DFT results

a-InGaZnO (In:Ga:Zn = 2:1:3), O atom (bonded to 3 In; 3.72 Å from the defect) at an O vacancy holding two H (charge 0; as two H on metals; the missing O was bonded to 3 In and 1 Zn; nearest metals In at 2.0 Å, In at 2.1 Å, Zn at 2.5 Å, In at 2.6 Å and Zn at 3.2 Å)
functional: r²SCAN
remark: not checked against measurements; a learned potential made the glass; with the core hole its sign may differ
initial-state O 1s binding energy relative to the average for oxygen in the defect-free film: -0.27 eV
O 1s binding energy shift without final-state effects, relative to the same atom in the absence of the defect: 0.04 eV

amorphous In-Ga oxide (In:Ga = 1:2), O atom (bonded to 1 In and 2 Ga; 3.60 Å from the defect) at an O vacancy (charge 0; the missing O was bonded to 2 In and 2 Ga; nearest metals In at 1.8 Å, Ga at 2.1 Å, Ga at 2.1 Å, In at 2.6 Å and Ga at 3.3 Å)
functional: r²SCAN
remark: not checked against measurements; a learned potential made the glass; with the core hole its sign may differ
initial-state O 1s binding energy relative to the average for oxygen in the defect-free film: -0.26 eV
O 1s binding energy shift without final-state effects, relative to the same atom in the absence of the defect: -0.28 eV

amorphous InGaZnO4 (cooled at 3 K/ps), O atom (bonded to 3 In and 1 Zn; 3.48 Å from the defect) at an O vacancy with one H 2.3 Å away (charge -1; as H on metal; the missing O was bonded to 2 In and 1 Ga; the metals nearest to the vacant site are Ga at 1.4 Å, In at 1.8 Å, In at 2.2 Å, Ga at 3.3 Å and Zn at 3.5 Å)
functional: r²SCAN
remark: not checked against measurements; a learned potential made the glass; metals trap two of the electrons, and in HSE06 such forms are almost never as stable as charge +1; without the cell's charged background, about 0.2 eV higher per unit of positive charge; with the core hole its sign may differ
initial-state O 1s binding energy relative to the average for oxygen in the defect-free film: 0.03 eV
O 1s binding energy shift without final-state effects, relative to the same atom in the absence of the defect: -0.12 eV

amorphous In-Ga-Zn oxide (In:Ga:Zn = 1:3:6), O atom (bonded to 2 In and 2 Zn; 3.72 Å from the defect) at an O vacancy (charge 0; the missing O was bonded to 3 In and 1 Zn; nearest metals In at 2.0 Å, Zn at 2.4 Å, In at 2.5 Å, In at 2.5 Å and In at 3.0 Å)
functional: r²SCAN
remark: not checked against measurements; a learned potential made the glass; it may ionize in a larger cell; with the core hole its sign may differ
initial-state O 1s binding energy relative to the average for oxygen in the defect-free film: 0.13 eV
O 1s binding energy shift without final-state effects, relative to the same atom in the absence of the defect: -0.21 eV

a-Ga-Zn-O (cation ratio Ga:Zn = 1:5), O atom (bonded to 1 Ga and 2 Zn; 2.95 Å from the defect) at an O vacancy (charge +2; the missing O was bonded to 4 Zn; nearest metals Zn at 2.1 Å, Zn at 2.4 Å, Zn at 2.5 Å, Zn at 2.5 Å and Zn at 3.0 Å)
functional: r²SCAN
remark: not checked against measurements; a learned potential made the glass; without the cell's charged background, about 0.2 eV higher per unit of positive charge; with the core hole its sign may differ
initial-state O 1s binding energy relative to the average for oxygen in the defect-free film: -0.01 eV
O 1s binding energy shift without final-state effects, relative to the same atom in the absence of the defect: 0.17 eV

a-Ga-Zn-O (cation ratio Ga:Zn = 1:1), O atom (bonded to 2 Ga and 1 Zn; 3.04 Å from the defect) at interstitial H (charge -1; as H on metal; nearest metals Zn at 1.6 Å, Zn at 1.8 Å, Ga at 3.1 Å, Ga at 3.2 Å and Zn at 3.3 Å)
functional: r²SCAN
remark: not checked against measurements; a learned potential made the glass; usually not the lowest form at this charge; without the cell's charged background, about 0.2 eV higher per unit of positive charge; with the core hole its sign may differ
initial-state O 1s binding energy relative to the average for oxygen in the defect-free film: -0.46 eV
O 1s binding energy shift without final-state effects, relative to the same atom in the absence of the defect: -0.09 eV

a-In-Zn-O (cation ratio In:Zn = 2:1), O atom (of a hydroxyl; neighbours Zn at 2.10 Å (which has 4 O), In at 2.15 Å (5 O), In at 2.23 Å (5 O); H at 1.016 and 2.27 Å; 1.02 Å from the defect) at two interstitial H from a split H2 (charge 0; as one H on metal and a hydroxyl; the metals nearest to either H are Zn at 1.8 Å, In at 2.0 Å, Zn at 2.5 Å, In at 2.6 Å and In at 2.6 Å)
functional: r²SCAN
remark: not checked against measurements; a learned potential made the glass; with the core hole its sign may differ
initial-state O 1s binding energy relative to the average for oxygen in the defect-free film: 1.57 eV
O 1s binding energy shift without final-state effects, relative to the same atom in the absence of the defect: 1.46 eV

a-Ga-Zn-O (cation ratio Ga:Zn = 5:1), O atom (bonded to 3 Ga; 2.94 Å from the defect) at an O vacancy with two H 2.7 and 4.2 Å away (charge +2; as one H on metal and a hydroxyl; the missing O was bonded to 3 Ga; the metals nearest to the vacant site are Ga at 2.0 Å, Ga at 2.1 Å, Ga at 2.4 Å, Ga at 2.8 Å and Ga at 3.4 Å)
functional: r²SCAN
remark: not checked against measurements; a learned potential made the glass; without the cell's charged background, about 0.2 eV higher per unit of positive charge; with the core hole its sign may differ
initial-state O 1s binding energy relative to the average for oxygen in the defect-free film: -0.24 eV
O 1s binding energy shift without final-state effects, relative to the same atom in the absence of the defect: -0.18 eV